DFT results

Within DFT (PBEsol), a slab model of the (0001) surface of vanadium disilicide (VSi₂) (ca. 11 Å thick, outermost vanadium exchanged for titanium) (remark: doubtful) is found to have a theoretical band-gap energy of 0.00 eV.
Within DFT (r2SCAN), HfTiSe₄ (C2/m, no. 12) (remark: doubtful: it includes the strain energy of another functional's geometry) is found to have a formation energy of -1.41 eV/atom.
Within DFT (PBEsol), F substituting for N in rocksalt zirconium mononitride (on 1 of 16 sublattice sites) is found to have a density of electronic states g(E) within roughly 0.4 eV on either side of the Fermi level of 0.325 states/eV per atom.
cadmium metaarsenate (CdAs₂O₆) (P3̄1m, no. 162) was studied in HSE06@PBE, where its theoretical Eg^dir equals 4.280 eV.
Within DFT (LDA), the (112̄0) facet of PbSnSTe (R3m, no. 160) (thickness t = 8.8 Å) is found to have an ionization potential (IP) of 4.75 eV.
Cs3As2I9 (P-3m1) was studied in LAK (remark: doubtful: it includes the strain energy of another functional's geometry), where its formation energy equals -1.08 eV/atom.
A (11-20) film of AuPdSn2 (about 8 Å thick, with Pb for the outermost Sn) was studied in DFT (PBEsol), where its theoretical band-gap energy equals 0.00 eV.
MgCdGa₄O₈ (R3m, no. 160) was studied in DFT (PBEsol) (remark: doubtful), where its directional harmonic mean hole mass ⟨1/mh*⟩⁻¹ equals 2.974 m_0.